Calculated properties

Formula, Case, Method, Remark, Result
sphalerite zinc selenide, -, GGA-PBEsol, -, isotropic on-site force constant of Se 8.8 eV/Å²
diamond (carbon), "substitutional Se (Se_C), charge +1, 1 unpaired electron", GGA-PBEsol, "from a small supercell, whose images affect the defect strongly", on-site spring constant k_min of selenium in the most compliant direction 34.8 eV/Å²; on-site force constant of Se along the intermediate principal axis 44.8 eV/Å²; largest eigenvalue of the on-site force-constant matrix of Se 47.8 eV/Å²